Task: estimate the r2SCAN+U result for MoO7Y3 (C222_1).
Answer: net magnetization 0.09 μ_B/atom

Q: What does DFT-r2SCAN give for AuGd3O6 (P-1)?
A: The net magnetization is 0.00 μ_B/atom.

Task: estimate the DFT-r2SCAN result for Ir2Ni3Rh4 (C2/m).
Answer: net magnetization 0.44 μ_B/atom

Task: estimate the DFT-r2SCAN result for S4ThU3 (Cmmm).
Answer: net magnetization 0.34 μ_B/atom

Task: estimate the DFT-r2SCAN result for Co3Ga2V3 (Pn-3m).
Answer: net magnetization 0.33 μ_B/atom

Task: estimate the r2SCAN+U result for MnO6Pb2W (Fm-3m).
Answer: net magnetization 0.00 μ_B/atom

Q: What does DFT-r2SCAN give for B3CrV (Cmcm)?
A: The net magnetization is 0.00 μ_B/atom.

Q: What does DFT-r2SCAN give for CoHfIn (P-62m)?
A: The net magnetization is 0.11 μ_B/atom.

Q: What does r2SCAN+U+rVV10 give for CoPtCl6 (C2/c)?
A: The net magnetization is 0.00 μ_B/atom.

Task: estimate the DFT-r2SCAN result for Cs2MnRhH6 (P-3m1).
Answer: net magnetization 0.10 μ_B/atom

Task: estimate the r2SCAN+U result for CsGeI6Np (C2).
Answer: net magnetization 0.44 μ_B/atom

Task: estimate the DFT-r2SCAN result for As2NiU (P4/nmm).
Answer: net magnetization 0.00 μ_B/atom

Task: estimate the r2SCAN+U result for Ba3Mn2NbO9 (C2/m).
Answer: net magnetization 0.00 μ_B/atom

Q: What does r2SCAN+U give for CdMn2O6Sn (R3)?
A: The net magnetization is 0.80 μ_B/atom.

Q: What does DFT-r2SCAN give for Au12CrZn3 (P4/mmm)?
A: The net magnetization is 0.28 μ_B/atom.

Q: What does DFT-r2SCAN give for AgAlCr4Se8 (F-43m)?
A: The net magnetization is 0.86 μ_B/atom.

Task: estimate the r2SCAN+U result for CrHfNbO6 (P4_2nm).
Answer: net magnetization 0.00 μ_B/atom

Task: estimate the DFT-r2SCAN result for Ag2IrO5 (C2/c).
Answer: net magnetization 0.00 μ_B/atom

Q: What does DFT-r2SCAN give for Sc3Zn4Al2 (C2/m)?
A: The net magnetization is 0.08 μ_B/atom.

Task: estimate the DFT-r2SCAN result for K2Cu(CO3)(PO4) (P-1).
Answer: net magnetization 0.00 μ_B/atom

Q: What does DFT-r2SCAN give for Na4O5Pa (I4/m)?
A: The net magnetization is 0.10 μ_B/atom.

Q: What does DFT-r2SCAN give for GeMnV6 (Pm-3)?
A: The net magnetization is 0.01 μ_B/atom.

Q: What does DFT-r2SCAN give for Y2CuGe (P21/m)?
A: The net magnetization is 0.21 μ_B/atom.

Q: What does r2SCAN+U give for Ruddlesden-Popper Ca2LaMn2O7 (I4/mmm)?
A: The net magnetization is 0.58 μ_B/atom.